## α-Al$_2$O$_3$(0001) bearing 15.3 bridging OH per nm² (hydroxylated), reaction O-H* + O-In(OH)2* → (O)2In(OH)* + H2O (condensation; following O-H* + InMe3 → O-InMe2* + CH4 and then O-InMe2* + H2O → O-InMe(OH)* + CH4 and then O-InMe(OH)* + H2O → O-In(OH)2* + CH4; the grafted In is bonded to one O and two OH of the surface), cell area 1.37 nm²
r2SCAN+rVV10 results
remark: charges from the smooth valence density
Bader partial charge q of the In reaction center in the transition state: 1.90 e